{"compound": "beta-silicon nitride", "space_group": "P6_3/m", "system": "N vacancy complexed with a C-on-N substitution (V_N–C_N), charge -1, spin 1/2, on the N site with 3 Si at a mean 1.73 Å and the N site with 3 Si at a mean 1.74 Å, about Cs symmetry, nucleus: N with 3 Si at 1.72 to 1.77 Å, 1.77 Å from the atom with the most spin", "method": "HSE06", "¹⁴N HFC principal value A_ii (lowest in magnitude) [MHz]": 28.8, "¹⁴N A-tensor eigenvalue of intermediate magnitude [MHz]": 29.2, "largest-magnitude principal value of the ¹⁴N hyperfine tensor [MHz]": 40.4, "core-polarization correction to the ¹⁴N Fermi-contact hyperfine coupling [MHz]": -3.22}